Computed values

Formula	Symmetry	Case	Functional	Remark	γ$_{surf}$ [J/m²]
Y3Ru2Zn	P4/mmm	(110) surface, 4.8 Å film	LDA	doubtful: it includes the strain energy of another functional's geometry	1.55
VMgO$_3$(110) surface	Cmcm	4.7 Å thick	r2SCAN	-	1.29
Pd$_3$Eu(111) surface	Pm$\bar{3}$m	7.1 Å thick	PBEsol	-	1.28
AgPd$_4$(001) surface	Immm	13.8 Å thick	HISS	doubtful: it includes the strain energy of another functional's geometry	1.62